Computed values

HSE03+SOC predicts that a (110)-oriented intermetallic RhNiAl₂ surface in #225 (8.3 Å thin film) has a DOS within ~0.2 eV of EF of 0.324 states/eV per atom.
HISS gives a (010)-oriented intermetallic Y₆RhZn₅ surface in #65 (7.4 Å thin film) a DOS within ~0.2 eV of EF of 0.653 states/eV per atom.
PBEsol predicts that NbNi4Al5 in P4/mmm has a DOS within ~0.2 eV of EF of 0.393 states/eV per atom, an isotropic shear modulus μ (Hill approximation) of 86.28 GPa, a polycrystalline Young's modulus (Hill) of 221.2 GPa, an elastic modulus C11 of 259.7 GPa, an elastic modulus C12 of 116.0 GPa and an elastic modulus C13 of 137.2 GPa.
r2SCAN predicts that a (100)-oriented Y₂Mo₂Ge₂C surface in #12 (4.6 Å thin film) has a DOS within ~0.2 eV of EF of 0.526 states/eV per atom.